Simulation summary

Mg4Pd3 intermetallic (R-3, #148) by DFT (r2SCAN) => perceptual lightness L* 85, CIE a* 5, CIELAB b* 18, metric chroma C*ab 18
Rb2RhCl6 (rubidium rhodium chloride) (Fm-3m, #225) by r²SCAN+rVV10 => perceptual lightness L* 43, CIE a* -2, CIELAB b* -9, metric chroma C*ab 9
Pd3Pt2Cu3 intermetallic (Immm, #71) by DFT (r2SCAN) => perceptual lightness L* 86, CIE a* 1, CIELAB b* 4, metric chroma C*ab 4
Nb5Ru10ZnB4 (niobium ruthenium zinc boride) (P4/m, #83) by DFT (r2SCAN) => perceptual lightness L* 80, CIE a* -1, CIELAB b* 0.00, metric chroma C*ab 1
MoRu3 intermetallic (Pmm2, #25) by DFT (r2SCAN) => perceptual lightness L* 85, CIE a* 0.00, CIELAB b* -2, metric chroma C*ab 2
CrCo2Zn2 intermetallic (I4/mmm, #139) by DFT (r2SCAN) => perceptual lightness L* 80, CIE a* 1, CIELAB b* -2, metric chroma C*ab 3
Hf2MnGa intermetallic (P4/mmm, #123) by DFT (r2SCAN) => perceptual lightness L* 79, CIE a* 0.00, CIELAB b* -1, metric chroma C*ab 1
Rh2HfSi (rhodium hafnium silicide) (Cmcm, #63) by DFT (r2SCAN) => perceptual lightness L* 77, CIE a* 3, CIELAB b* 3, metric chroma C*ab 4
Y4Ir7Ga6 intermetallic (Im-3m, #229) by DFT (r2SCAN) => perceptual lightness L* 74, CIE a* -2, CIELAB b* -4, metric chroma C*ab 4
Ca4Ga2Si5 (calcium gallium silicide) (P2/m, #10) by DFT (r2SCAN) => perceptual lightness L* 75, CIE a* -5, CIELAB b* -1, metric chroma C*ab 5
RhPt4In (C2/m) by DFT (r2SCAN) => perceptual lightness L* 86, CIE a* 0.00, CIELAB b* 3, metric chroma C*ab 3
TiAl3-type Pd3Tl by DFT (r2SCAN) => perceptual lightness L* 82, CIE a* 0.00, CIELAB b* 6, metric chroma C*ab 6
Y2Pt4Zn3Al intermetallic (P-4m2, #115) by DFT (r2SCAN) => perceptual lightness L* 81, CIE a* -1, CIELAB b* 15, metric chroma C*ab 15
CaYPdAg (F-43m) by DFT (r2SCAN) => perceptual lightness L* 79, CIE a* 0.00, CIELAB b* 23, metric chroma C*ab 23
LaFeSi2 (R-3m) by DFT (r2SCAN) => perceptual lightness L* 72, CIE a* 0.00, CIELAB b* 3, metric chroma C*ab 3
Ca3Pd2Ag7 intermetallic (R-3m, #166) by DFT (r2SCAN) => perceptual lightness L* 80, CIE a* 8, CIELAB b* 7, metric chroma C*ab 11
BaAuSn2Ge (barium gold tin germanide) (I4mm, #107) by DFT (r2SCAN) => perceptual lightness L* 82, CIE a* -1, CIELAB b* 1, metric chroma C*ab 2
Sc2GeP (Cmcm, #63) by DFT (r2SCAN) => perceptual lightness L* 72, CIE a* -3, CIELAB b* 1, metric chroma C*ab 3
ZnInGa3 intermetallic (I4mm, #107) by DFT (r2SCAN) => perceptual lightness L* 93, CIE a* 1, CIELAB b* -1, metric chroma C*ab 1
LaRu2GeP (I4mm, #107) by DFT (r2SCAN) => perceptual lightness L* 73, CIE a* -2, CIELAB b* 3, metric chroma C*ab 4
AgAuZn2 (Cm) by DFT (r2SCAN) => perceptual lightness L* 87, CIE a* 1, CIELAB b* 5, metric chroma C*ab 5
WNi4Pd3 intermetallic (I4/mmm, #139) by DFT (r2SCAN) => perceptual lightness L* 85, CIE a* -1, CIELAB b* -1, metric chroma C*ab 1
Cu3ZnSi (copper zinc silicide) (R-3m, #166) by DFT (r2SCAN) => perceptual lightness L* 86, CIE a* 3, CIELAB b* 5, metric chroma C*ab 6
Ca2RhCuN (P4/mmm) by DFT (r2SCAN) => perceptual lightness L* 81, CIE a* -1, CIELAB b* 4, metric chroma C*ab 4
Sr2Ag (C2/m) by DFT (r2SCAN) => perceptual lightness L* 84, CIE a* 1, CIELAB b* 4, metric chroma C*ab 4
RuNb4S8 (ruthenium niobium sulfide) (P63/mmc, #194) by DFT (r2SCAN) => perceptual lightness L* 67, CIE a* -4, CIELAB b* -2, metric chroma C*ab 4
FeCuAl2 intermetallic (P4/mmm, #123) by DFT (r2SCAN) => perceptual lightness L* 74, CIE a* 5, CIELAB b* 6, metric chroma C*ab 8
AcS (actinium sulfide) (Fm-3m, #225) by r²SCAN+rVV10 => perceptual lightness L* 86, CIE a* -6, CIELAB b* 48, metric chroma C*ab 48
Ba2SrCaPd (P4/mmm) by DFT (r2SCAN) => perceptual lightness L* 79, CIE a* 1, CIELAB b* 21, metric chroma C*ab 21
NaAlSi (sodium aluminum silicide) (P4/nmm, #129) by DFT (r2SCAN) => perceptual lightness L* 71, CIE a* 1, CIELAB b* -11, metric chroma C*ab 11
CaPd2Cu3 intermetallic (P6/mmm, #191) by DFT (r2SCAN) => perceptual lightness L* 78, CIE a* 2, CIELAB b* 7, metric chroma C*ab 7
DyZnAl intermetallic (P63/mmc, #194) by DFT (r2SCAN) => perceptual lightness L* 71, CIE a* 6, CIELAB b* 10, metric chroma C*ab 11